Simulation summary

HISS gives a free-standing 2D crystal of CrSCl (two layers, turned 180°, Cl over Cr) (remark: doubtful) an electron affinity of 5.72 eV.